Compound  System  Method  Remark  Result
monoclinic HfO₂  Sn_Hf–Sn_Hf, spin-1/2 center with charge -1 and roughly C1 symmetry  PBEsol on HSE06 geometries  this charge is never the stable one  net spin on all the Hf atoms 0.10 electrons; net spin on all the O atoms 0.54 electrons; net spin on all the Sn atoms 0.36 electrons
(0001) surface of α-Al₂O₃, hydroxylated with 15.3 bridging OH per nm²  reaction O-H* + Zr(OMe)4 → O-Zr(OMe)3* + MeOH (first ligand exchange), cell area 1.37 nm²  r2SCAN+rVV10  -  zero-point correction to the activation barrier (from the adsorbed state) -0.10 eV; zero-point correction to the transition-state energy (relative to the separated reactants) -0.07 eV; zero-point correction to the adsorption energy before reaction 0.04 eV; zero-point correction to the reaction energy (from the separated reactants to the separated products) -0.03 eV
an extra B atom in amorphous Ti35Al15N50  in one cell, at the highest saddle of the easiest endless path, with nearby atoms N 1.36, Ti 2.14, Ti 2.21, Ti 2.40 Å away  DFT-r2SCAN  a learned potential made the glass  Bader charge of B 0.21 e; rough partial volume of B 13.1 Å³; largest displacement of a host atom (one of Ti) 1.01 Å
WOCl₄ on the Si-terminated tetragonal WSi₂(112) surface at an initial Cl coverage of 6.4 atoms/nm²  supercell area of 1.24 nm²  RPBE//rev-vdW-DF2  the same calculation in rev-vdW-DF2 missed its lab check on clean surfaces; the surface itself rearranges; the layer has a lower arrangement that the search missed; may include a further rebuilding of the surface  adsorption energy (negative if bound) 0.70 eV
adsorbate-free β-Si₃N₄(0001) surface  band of the antisymmetric C-H stretch of CH3 bonded to N (the highest in wavenumber of 3 such; one mode per cell) at the reacting site after the step SiMe3(NMe2) → SiMe3* + NMe2*, 1.5 nm² surface cell  DFT-PBEsol  not checked against measurements; the product may have lower forms  infrared intensity (per cell, field normal to the surface) 0.0 km/mol
Ga-Zn-O in the amorphous phase (Ga:Zn at. ratio 1:5)  Zn atom (bonded to 4 O; 2.27 Å from the defect) at an O vacancy (charge +2; the missing O was bonded to 5 Zn; nearest metals Zn at 2.3 Å, Zn at 2.3 Å, Zn at 2.4 Å, Zn at 2.6 Å and Zn at 2.7 Å)  DFT-r2SCAN  not checked against measurements; a learned potential made the glass; includes a lasting rearrangement of the glass; without the cell's charged background, about 0.2 eV higher per unit of positive charge; with the core hole its sign may differ  initial-state Zn 1s binding-energy shift (relative to its element's mean in the defect-free film) 0.40 eV; initial-state Zn 1s binding-energy shift (relative to the same atom without the defect) 0.00 eV
Br added to a threefold-coordinated Si atom (bonded to three C) near the interface of SiO₂ with the polar surfaces of 4H-SiC  0.8 Å into the 4H-SiC from its (0001) silicon-face interface with SiO₂ (interface 1)  DFT-HSE06  one site in one model; the site was built around H, so may be tight; a lower structure may be missing; its depth differs with its charge; not checked against measurements  binding energy (positive if bound) relative to a free Br atom (charge 0 before and after) 1.75 eV; binding energy (positive if bound) relative to a free Br atom (Fermi level at the VBM of 4H-SiC) 0.03 eV; binding energy (positive if bound) relative to a free Br atom (Fermi level at mid-gap of 4H-SiC) 1.60 eV; binding energy (positive if bound) relative to a free Br atom (Fermi level at the CBM of 4H-SiC) 1.67 eV
MoI₄ + N₂H₄ → Mo(NH₂NH)I₃ + HI (gas-phase protonolysis)  -  PW6B95-D3(BJ)//ωB97X-D3(BJ)  the same calculation in ωB97M-V missed its lab check on activation energies; the saddle lies below the separated products  activation enthalpy at 298 K (from separated reactants, triplet path) -3.1 kJ/mol